First-principles data

LaAgO3 (R-3c), input structure in space group R3c by r²SCAN → energy of formation -1.93 eV/atom
Cd2Co3O5 (I-4m2) by PBEsol → energy of formation -0.79 eV/atom